With r2SCAN, we obtain for La2CoAu (space group R-3m) a La 5d orbital occupancy per atom of 2.2, an occupied La 5d band center relative to the Fermi level of -1.92 eV, a La 4f orbital occupancy per atom of 0.2, an occupied La 4f band center relative to the Fermi level of -1.29 eV, a Co 3d orbital occupancy per atom of 8.0 and an occupied Co 3d band center relative to the Fermi level of -1.24 eV.

Calculations on BaSc2Bi2O (space group P4/mmm, no. 123) with r2SCAN+rVV10 yield a Bi 6p orbital occupancy per atom of 4.2, an occupied Bi 6p band center relative to the Fermi level of -2.02 eV, an O 2p orbital occupancy per atom of 5.0 and an occupied O 2p band center relative to the Fermi level of -5.02 eV.

With r2SCAN, we obtain for Ca2Cu4GaSi3 (space group P-4m2, no. 115) a Cu 3d orbital occupancy per atom of 9.7, an occupied Cu 3d band center relative to the Fermi level of -3.67 eV, a Ga 4s orbital occupancy per atom of 1.3, an occupied Ga 4s band center relative to the Fermi level of -6.60 eV, a Ga 4p orbital occupancy per atom of 2.6 and an occupied Ga 4p band center relative to the Fermi level of -3.42 eV.

With r2SCAN+U, we obtain for MgFeO3 (space group R-3) a Fe 3d orbital occupancy per atom of 5.6, a Fe 3d-band center vs. VBM (occupied states) of -5.72 eV, an O 2p orbital occupancy per atom of 5.1 and an O 2p-band center vs. VBM (occupied states) of -2.84 eV.

Calculations on NiZnP (space group F-43m, no. 216) with r2SCAN yield a Ni 3d orbital occupancy per atom of 9.0, an occupied Ni 3d band center relative to the Fermi level of -2.29 eV, a Zn 3d orbital occupancy per atom of 10, an occupied Zn 3d band center relative to the Fermi level of -7.49 eV, a P 3p orbital occupancy per atom of 4.1 and an occupied P 3p band center relative to the Fermi level of -4.28 eV.

Calculations on NiPt3Te8 (space group C2/m, no. 12) with r2SCAN+rVV10 yield a Ni 3d orbital occupancy per atom of 8.8, an occupied Ni 3d band center relative to the Fermi level of -2.53 eV, a Pt 5d orbital occupancy per atom of 8.8, an occupied Pt 5d band center relative to the Fermi level of -4.26 eV, a Te 5s orbital occupancy per atom of 1.9 and an occupied Te 5s band center relative to the Fermi level of -11.90 eV.

Calculations on C11H15N3O6S (space group P21, no. 4) with r2SCAN+rVV10 yield a N 2p orbital occupancy per atom of 3.7, a N 2p-band center vs. VBM (occupied states) of -5.35 eV, a S 3p orbital occupancy per atom of 1.7 and a S 3p-band center vs. VBM (occupied states) of -7.31 eV.

Calculations on TiRhIrZn (space group F-43m, no. 216) with r2SCAN yield a Ti 3d orbital occupancy per atom of 2.8, an occupied Ti 3d band center relative to the Fermi level of -3.12 eV, a Rh 4d orbital occupancy per atom of 8.4, an occupied Rh 4d band center relative to the Fermi level of -3.25 eV, an Ir 5d orbital occupancy per atom of 8.2 and an occupied Ir 5d band center relative to the Fermi level of -3.41 eV.

Calculations on benitoite-type BaTiGe3O9 with r2SCAN yield a Ba 5p orbital occupancy per atom of 5.9, a Ba 5p-band center vs. VBM (occupied states) of -10.32 eV, a Ti 3d orbital occupancy per atom of 1.9, a Ti 3d-band center vs. VBM (occupied states) of -2.95 eV, a Ge 4s orbital occupancy per atom of 0.5 and a Ge 4s-band center vs. VBM (occupied states) of -7.15 eV.

Calculations on RbAgI2 (space group Cmcm, no. 63) with r2SCAN+rVV10 yield a Rb 4p orbital occupancy per atom of 6.0, a Rb 4p-band center vs. VBM (occupied states) of -10.49 eV, an Ag 4d orbital occupancy per atom of 9.9, an Ag 4d-band center vs. VBM (occupied states) of -2.93 eV, an I 5p orbital occupancy per atom of 5.6 and an I 5p-band center vs. VBM (occupied states) of -1.86 eV.

Calculations on La2Cu2AsO2Se (space group P4mm, no. 99) with r2SCAN yield a Se 4p orbital occupancy per atom of 4.8 and an occupied Se 4p band center relative to the Fermi level of -3.46 eV.

With r2SCAN, we obtain for YMg2SnN (space group P4/mmm) a N 2p orbital occupancy per atom of 4.7 and an occupied N 2p band center relative to the Fermi level of -4.01 eV.